First-principles data

At the r2SCAN+rVV10 level, the (11-20) surface of NbSiC2 (R3m) (6.4 Å film) shows an ionization potential of 4.23 eV.
At the DFT-LDA level, the (110) surface of GaPO4 (C2221) (14.5 Å film) shows an ionization potential of 8.78 eV.